Mg₄CuGa (I422, #97), -3% biaxial strain in the (100) plane
functional: PBEsol
remark: without LO-TO splitting
highest zone-center phonon: 277 cm-1

CaSe₂ (C2/c, #15)
functional: DD-r²SCANH+SOC
calculated band gap: 1.30 eV

VGe₂ (I4/mmm, #139)
functional: PET-OMat-S (machine-learned potential)
remark: without LO-TO splitting
highest zone-center phonon: 223 cm-1

Ta₃W₂Nb (Cmm2, #35)
functional: PBEsol
longitudinal speed of sound in a polycrystal: 4.553 km/s
transverse speed of sound in a polycrystal: 2.222 km/s
elastic Debye temperature: 289.7 K

MgLu₂GeO₆ (R3, #146), +2.4% biaxial strain in the (0001) plane
functional: HSE06
calculated smallest direct gap: 5.561 eV

YScAlN3 (P3m1)
functional: PBEsol
elastic constant C33: 428.7 GPa
elastic constant C44: 124.5 GPa
Poisson's ratio (Hill average): 0.249
longitudinal speed of sound in a polycrystal: 8.563 km/s
transverse speed of sound in a polycrystal: 4.952 km/s
elastic Debye temperature: 730.7 K

TaNb₂Pt₃ (P4/mmm, #123)
functional: HISS
calculated band gap: 0.00 eV

L12-ordered Au₃Cu, -4.5% uniaxial strain along [111], other dimensions held
functional: HSE06
energy relative to the unstrained cell: 21.65 meV/atom
uniaxial stress, positive in tension: -10.78 GPa

HfZrS₄ (C2/m, #12)
functional: HSE06+D3(BJ)
calculated smallest direct gap: 1.857 eV

CaLaMg₄ (Immm, #71)
functional: PBEsol
remark: without LO-TO splitting
highest zone-center phonon: 236 cm-1

Sc2GeSb (R-3m)
functional: PBEsol
remark: without LO-TO splitting
highest zone-center phonon: 255 cm-1

tetragonal scheelite BiVO₄ (I4₁/a, #88), +1.5% biaxial strain in the (110) plane
functional: rev-vdW-DF2
calculated band gap: 2.21 eV